DFT results

Compound  Symmetry  System  expt.  Theory  Bulk modulus [GPa]
rhombohedral YSc2AlN4  R3m  -  -  PET-MAD-S 1.6+D3(BJ) (machine-learned potential)  197
hexagonal HfN  P63mc  -  HfN (rock salt, Fm-3m): bulk modulus = 306 GPa (from single-crystal elastic constants)  PET-OMAD-S (machine-learned potential)  196
Mg3ZnO4  Cmmm  -  -  rigid-ion Morse (force field)  173
cubic Al4Sb3P  P-43m  -  -  PBEsol  60
Pb3SnSe4  Cmmm  -  -  PBEsol  54
tetragonal LaPbAlTiO6  P42/mmc  -  -  MACE-MPA-0 (machine-learned potential)  183
cubic Cs2InScBr6  Fm-3m  -  -  r²SCAN  18
wurtzite ZnO  P63mc  -  bulk modulus = 142.6 GPa (wurtzite)  PET-MAD-S 1.6 (machine-learned potential)  148
CdHg3I8  P-42m  -  -  PET-OMat-S+D3(BJ) (machine-learned potential)  14
wurtzite CdTe  P63mc  -  CdTe (zincblende, F-43m): bulk modulus = 42.5 GPa (ultrasonic)  PET-OMAD-S (machine-learned potential)  41
monoclinic Cd2MnZnTe4  Cm  -  -  MACE-MPA-0 (machine-learned potential)  38
cubic SnCl4  P-43m  -  -  rev-vdW-DF2  6
ZrSn3S8  R-3m  -  -  PBE  36
rock-salt ZrC  -  -  bulk modulus = 209 GPa (ultrasonic)  MACE-MPA-0 (machine-learned potential)  277
tetragonal PbBi  P4/mmm  using the NaBi cell parameters  -  SevenNet-0 (machine-learned potential)  69
SiGe  I212121  -  -  PET-OMat-S (machine-learned potential)  72